According to r²SCAN, NiZnAl4 in I4/mcm (along: 0 0 1) has a c-axis ideal tensile strength σ_ideal of 8.36 GPa and an ε at σ_max in tension of 11 %. At the r²SCAN level, hexagonal ScCu3Ga2 in P6/mmm, #191 (along: 0 0 1) shows a c-axis ideal tensile strength σ_ideal of 17.1 GPa and an ε at σ_max in tension of 20 %. According to r²SCAN, rhombohedral Fe4Ir in R-3m, #166 (along: 0 0 1) has a c-axis ideal tensile strength σ_ideal of 28.1 GPa and an ε at σ_max in tension of 28 %.